First-principles data

a MnIr(112)/SrCN₂(011̄2) junction was studied in r2SCAN+rVV10 (remark: this method failed a lab check: work of separation), where its W_sep equals 1.43 J m-2.